DFT results

When CsNa$_{4}$CuO$_{2}$Se [P4/mmm, No. 123] is calculated with r2SCAN+D3(BJ), the calculated band gap E$_{g}$ is 1.65 eV.
In the lab, SrTaNO2 (perovskite, I4/mcm) shows an optical gap of 2.1 eV (powder, from absorption onset wavelength, diffuse reflectance). When SrTaNO$_{2}$ [Ima2, No. 46] is calculated with LDA, the calculated band gap E$_{g}$ is 0.85 eV.